DFT results

orthorhombic Cs$_2$Au$_2$I$_5$Br (space group Fmm2, orthorhombic)
functional: r²SCAN
remark: doubtful: it includes the strain energy of another functional's geometry
energy of mixing from CsAuBr3 and CsAuI3 in the I4/mmm structure: 3.088 meV/atom